First-principles data

We ran r2SCAN on Ca4RuZn (space group C2/c) and found that its lightness (L*) is 83, its a* (CIELAB colour) is -1, its CIELAB b* is 8 and its chroma C* is 8. We ran r2SCAN+rVV10 on Cu3Te4Ti (space group P-43m) and found that its lightness (L*) is 70, its a* (CIELAB colour) is -4, its CIELAB b* is 9 and its chroma C* is 10. We ran r2SCAN on Ca2InSn (space group Fm-3m) and found that its lightness (L*) is 82, its a* (CIELAB colour) is -1, its CIELAB b* is 14 and its chroma C* is 14. We ran r2SCAN on Al2IrPt (space group P4/mmm) and found that its lightness (L*) is 75, its a* (CIELAB colour) is 2, its CIELAB b* is 8 and its chroma C* is 8. When Ca3RhZn8 (space group R3m) is calculated with r2SCAN, the lightness (L*) is 82, the a* (CIELAB colour) is -1, the CIELAB b* is 4 and the chroma C* is 4. We ran r2SCAN on LaO8Rh4 (space group R-3m) and found that its lightness (L*) is 56, its a* (CIELAB colour) is -2, its CIELAB b* is -8 and its chroma C* is 8. We ran r2SCAN on NbNi4P4Zr4 (space group I4/m) and found that its lightness (L*) is 73, its a* (CIELAB colour) is 3, its CIELAB b* is 2 and its chroma C* is 3. We ran r2SCAN on GaNb2Ru3 (space group Cmmm) and found that its lightness (L*) is 80, its a* (CIELAB colour) is -3, its CIELAB b* is -3 and its chroma C* is 4. When MgPt3Si4Y2 (space group P-4m2) is calculated with r2SCAN, the lightness (L*) is 71, the a* (CIELAB colour) is 2, the CIELAB b* is 0.00 and the chroma C* is 2. We ran r2SCAN on Ga2Hf6Ni (space group P-62m) and found that its lightness (L*) is 78, its a* (CIELAB colour) is -1, its CIELAB b* is 0.00 and its chroma C* is 1. When Cu3RhTi8 (space group P4/mmm) is calculated with r2SCAN, the lightness (L*) is 83, the a* (CIELAB colour) is -4, the CIELAB b* is 4 and the chroma C* is 6. We ran r2SCAN on Ir2La3Sn4 (space group C2/m) and found that its lightness (L*) is 74, its a* (CIELAB colour) is 0.00, its CIELAB b* is 1 and its chroma C* is 1.